crystal	symmetry	case	theory	result
Fe2La2GeSi	P4mm	Sn(Si) defect, substituted fraction x = 1/4	r2SCAN meta-GGA	electronic density of states near the Fermi level (within about 0.4 eV) 0.832 states/eV per atom
BiPdTi6	Pm-3	neutral V(Pd) defect, 32 atoms/cell	DFT (PBEsol)	electronic density of states near the Fermi level (within about 0.4 eV) 1.232 states/eV per atom
TiZrTe4	P2/m	neutral Te(Ti) defect, 24 atoms/cell	r²SCAN+D3(BJ)-ATM	electronic density of states near the Fermi level (within about 0.4 eV) 0.369 states/eV per atom
CoTiGe	Pnma	-	MS0	electronic density of states near the Fermi level (within about 0.4 eV) 0.663 states/eV per atom
CuBa	R-3m	-	HSE06 hybrid DFT	electronic density of states near the Fermi level (within about 0.4 eV) 0.637 states/eV per atom
Zr3TiN4	P-1	neutral Ti vacancy, 32-atom cell	r²SCAN+D3(BJ)-ATM	electronic density of states near the Fermi level (within about 0.4 eV) 0.304 states/eV per atom
Zr3S2Te4	P3m1	-	rVV10	electronic density of states near the Fermi level (within about 0.4 eV) 0.330 states/eV per atom; arithmetic mean of the Voigt and Reuss shear moduli 18.64 GPa; E_VRH 46.66 GPa; elastic stiffness constant C11 81.55 GPa; elastic stiffness constant C12 19.95 GPa; elastic stiffness constant C13 13.63 GPa
Nb2Ta6Sc	Immm	-	DFT-LDA	electronic density of states near the Fermi level (within about 0.4 eV) 1.386 states/eV per atom
Cu3AsS4	P-43m	W(As) defect, substituted fraction x = 1/4	HSE06 hybrid DFT	electronic density of states near the Fermi level (within about 0.4 eV) 0.184 states/eV per atom
AgCuIn4	Cccm	neutral In vacancy (site 2 of 2), 36-atom cell	DFT (PBEsol)	electronic density of states near the Fermi level (within about 0.4 eV) 0.353 states/eV per atom
MgIr2In	P4/mmm	neutral In vacancy, 32-atom cell	HSE06 hybrid DFT	electronic density of states near the Fermi level (within about 0.4 eV) 0.309 states/eV per atom
Sr2ScTiO6	Fm-3m	-	DFT (PBEsol)	electronic density of states near the Fermi level (within about 0.4 eV) 0.547 states/eV per atom; arithmetic mean of the Voigt and Reuss shear moduli 86.26 GPa; E_VRH 218.6 GPa; elastic stiffness constant C11 312.4 GPa; elastic stiffness constant C12 78.21 GPa; elastic stiffness constant C44 70.19 GPa